BaPdIn (P-62m), (10-10) surface, 13.4 Å film by r2SCAN+D3(BJ) (remark: doubtful: it includes the strain energy of another functional's geometry) -> E_surf 0.78 J/m2
hexagonal Au5Sc(10-10) slab (#189), t_film = 8.6 Å by GGA-PBEsol -> E_surf 1.18 J/m2
tetragonal PdRb2H2(001) slab (#139), t_film = 12.7 Å by AM05 -> E_surf 0.09 J/m2
orthorhombic GeSiO4(010) slab (#65), t_film = 9.2 Å by GGA-PBEsol -> E_surf 1.24 J/m2
tetragonal AuLa2Ge(110) slab (#123), t_film = 10.3 Å by BEEF-vdW (remark: doubtful: it includes the strain energy of another functional's geometry) -> E_surf 0.72 J/m2
trigonal NiRuSrO6(11-20) slab (#149), t_film = 5.0 Å by LDA+SOC (remark: doubtful: it includes the strain energy of another functional's geometry) -> E_surf 0.99 J/m2
orthorhombic FeUSi(010) slab (#62), t_film = 3.8 Å by SOGGA (remark: doubtful: it includes the strain energy of another functional's geometry) -> E_surf 2.14 J/m2
hexagonal Al2Pt3(0001) slab (#194), t_film = 6.5 Å by PET-OMat-S (machine-learned potential) -> E_surf 0.78 J/m2
hexagonal In2Se(0001) slab (#194), t_film = 22.5 Å by DFT-LDA (remark: doubtful: it includes the strain energy of another functional's geometry) -> E_surf 0.38 J/m2
rhombohedral Al4PdIr2La(10-10) slab (#166), t_film = 6.1 Å by r2SCAN+SOC (remark: doubtful: it includes the strain energy of another functional's geometry) -> E_surf 1.64 J/m2
orthorhombic InCa3N3(001) slab (#63), t_film = 10.0 Å by SevenNet-l3i5 (machine-learned potential) -> E_surf 0.52 J/m2
orthorhombic MoZrGe(100) slab (#62), t_film = 10.5 Å by PET-OMat-S (machine-learned potential) -> E_surf 2.42 J/m2
rhombohedral Po(10-11) slab, t_film = 13.1 Å by SG4 -> E_surf 0.24 J/m2
Pt3Pd (P63/mmc), (0001) surface, 9.3 Å film by r2SCAN+D3(BJ)-ATM -> E_surf 1.68 J/m2
orthorhombic Zn3S2Se(110) slab (#36), t_film = 7.6 Å by MACE-MPA-0 (machine-learned potential) -> E_surf 0.34 J/m2
MgVO3 (Cmcm), (010) surface, 15.2 Å film by GGA-PBEsol -> E_surf 0.81 J/m2
orthorhombic AlGa2N3(110) slab (#20), t_film = 12.7 Å by DFT-LDA (remark: doubtful: it includes the strain energy of another functional's geometry) -> E_surf 3.71 J/m2
monoclinic BiO2(001) slab (#15), t_film = 6.6 Å by r²SCAN -> E_surf 0.97 J/m2
monoclinic Ga4NP2As(010) slab (#8), t_film = 3.7 Å by r2SCAN+D4 (remark: doubtful: it includes the strain energy of another functional's geometry) -> E_surf 0.69 J/m2
PdNi3GeSi (P3m1), (11-20) surface, 4.0 Å film by HSE (remark: doubtful: it includes the strain energy of another functional's geometry) -> E_surf 1.68 J/m2
orthorhombic BiMnS2Cl(010) slab (#62), t_film = 7.7 Å by GGA-PBEsol (remark: not the ground state) -> E_surf 0.39 J/m2
tetragonal ZnAuMg2Ba(100) slab (#107), t_film = 4.5 Å by MS1 (remark: doubtful: it includes the strain energy of another functional's geometry) -> E_surf 0.67 J/m2
trigonal Zn4Pd2Pt3(10-10) slab (#164), t_film = 11.1 Å by r²SCAN -> E_surf 1.68 J/m2
tetragonal SnIn2AgSr(100) slab (#107), t_film = 9.2 Å by HSE (remark: doubtful: it includes the strain energy of another functional's geometry) -> E_surf 0.62 J/m2